DFT results

With rVV10, we obtain for SiS (Cmc2$_1$, orthorhombic) a V/N of 22 Å^3/atom.